Simulation summary

With r2SCAN+rVV10 on r2SCAN geometries, we obtain for brittle cleavage along a (111) sheet of As solutes occupying Rh lattice sites in rhodium metal in Fm-3m (As coverage 4.0 atoms nm⁻² or 1 per 4 primitive 1×1 cells, no net cell charge, cleavage through a 2.19 Å interlayer gap) (remark: not checked against measurements) a W_sep(with As) − W_sep(pure) per As atom for rigid cleavage of -1.32 eV, a rigid-block cohesive strength estimated at the separation of maximum traction in r2SCAN of 30.8 GPa and a relative change in maximum cleavage stress with respect to the pristine crystal, estimated at the separation where the r²SCAN traction peaks of -16.9 %.